Calculated properties

| crystal | space group | functional | lattice parameter along the a axis [angstrom] | lattice constant b [angstrom] | unit cell dimension c [angstrom] |
|---|---|---|---|---|---|
| ordered Zr0.25Ti0.75O2 | Pm | DFT-PBEsol | 6.040 | 3.790 | 9.186 |